At the r2SCAN+rVV10 with HSE06 band edges level, LiGaO2(100) with a W(110) overlayer shows a φBn of 1.14 eV.

According to r2SCAN+rVV10 with HSE06 band edges, LiGaO2(100) with a Ru(0001) overlayer has a φBn of 1.82 eV.